With LDA on r2SCAN+rVV10 geometries, we obtain for a freestanding (001)-oriented tetragonal HfO$_2$ (P42/nmc) thin film with a thickness of 6 cation layers (Miller indices refer to a 3.6 × 3.6 × 5.2 Å cell, 2 O per 25 Å² cell on each surface replaced by 2 F each) (remark: not checked against measurements; the bare film is only metastable; it may have no barrier to the lower form; only metastable) an oxygen-to-fluorine substitution energy of the bare film per O replaced by 2 F (reactant HF, byproduct H$_2$O, negative if favorable) of -2.177 eV.

Calculations on a free-standing (100) slab of polar orthorhombic (Pca21) Hf$_{0.5}$Zr$_{0.5}$O$_2$ with 6 cation layers (each surface takes up 1 O as peroxide per 26 Å² cell, polar direction c, Hf and Zr ordered in alternate layers) with HSE06 on r2SCAN+rVV10 geometries (remark: not checked against measurements; the bare film is only metastable) yield an E$_{ads}$ per O bound as peroxide (vs. bare film + O$_2$, negative if favorable) of 0.246 eV and a shift in bulk-based ionization potential from the bare-slab value (averaged over both surfaces) of -0.13 eV.